Computed values

CuLaO3 (Ama2, orthorhombic) was studied in HSE06, where its heat of formation equals -2.0 eV per atom.
BaMgPdSr (R3m, rhombohedral) was studied in HSE06 (remark: doubtful: it includes the strain energy of another functional's geometry), where its heat of formation equals -0.4 eV per atom.
CdZnHg2Se3Te (Cm) was studied in LDA (remark: doubtful: it includes the strain energy of another functional's geometry), where its heat of formation equals -0.3 eV per atom.
Within PBEsol, As2KNaPd (Cmcm, orthorhombic) is found to have a heat of formation of -0.5 eV per atom.
Within r2SCAN, PdAuIn (R-3m) is found to have a heat of formation of -0.3 eV per atom.
Within SevenNet-l3i5 (machine-learned potential), Co6GeMn4Si (Amm2, orthorhombic) is found to have a heat of formation of -0.2 eV per atom.
Within TM, V4W5 (I4/mmm) (remark: doubtful: it includes the strain energy of another functional's geometry) is found to have a heat of formation of -0.1 eV per atom.
Within PBEsol, Ge3Ta4V (I4/mcm, tetragonal) is found to have a heat of formation of -0.4 eV per atom.
Within GAM, Cu5Rh (R32, rhombohedral) (remark: doubtful: it includes the strain energy of another functional's geometry) is found to have a heat of formation of 0.1 eV per atom.
Within r2SCAN, BeHg2Te3 (P3m1, trigonal) is found to have a heat of formation of -0.2 eV per atom.
Within HSE06, Cd4Sc6SiZn (Amm2, orthorhombic) is found to have a heat of formation of -0.4 eV per atom.
Within PBEsol, Cu2PdTi2Zn2 (R-3m, rhombohedral) is found to have a heat of formation of -0.2 eV per atom.
Hf3S2SeTe3 (R3, rhombohedral) was studied in r2SCAN (remark: doubtful: it includes the strain energy of another functional's geometry), where its heat of formation equals -1.3 eV per atom.
Within HSE06, InNbZr2 (P4/mmm, tetragonal) (remark: doubtful: it includes the strain energy of another functional's geometry) is found to have a heat of formation of -0.2 eV per atom.
Within MACE-MPA-0 (machine-learned potential), Co2IrNi3W2 (Pm, monoclinic) is found to have a heat of formation of -0.1 eV per atom.
Within HSE06, AgIn4Mg5 (P4/mmm, tetragonal) (remark: doubtful: it includes the strain energy of another functional's geometry) is found to have a heat of formation of -0.1 eV per atom.
Within r2SCAN+SOC, Mo3NbTi2 (Amm2, orthorhombic) (remark: doubtful: it includes the strain energy of another functional's geometry) is found to have a heat of formation of -0.1 eV per atom.
Within HSE06, HfZr3VN5 (I4mm) (remark: not the ground state; doubtful: it includes the strain energy of another functional's geometry) is found to have a heat of formation of -1.7 eV per atom.
Ag3Au2 (R-3m, rhombohedral) was studied in LDA (remark: doubtful: it includes the strain energy of another functional's geometry), where its heat of formation equals 0.0 eV per atom.
Within HSE06, BrClGeI2Rb2 (Immm, orthorhombic) is found to have a heat of formation of -1.3 eV per atom.
Within PET-OMAD-S (machine-learned potential), Ag3CuGe2S6 (P1, triclinic) is found to have a heat of formation of -0.3 eV per atom.
Within rVV10, a sheet of InSb5Se4Te5 (Cm, monoclinic) (1-layer) is found to have a heat of formation of -0.1 eV per atom.
Within r2SCAN, ordered MgS0.2Se0.8 (Imm2, orthorhombic) is found to have a heat of formation of -1.5 eV per atom.
CuInRhZr (F-43m, cubic) was studied in HSE06 (remark: doubtful: it includes the strain energy of another functional's geometry), where its heat of formation equals -0.6 eV per atom.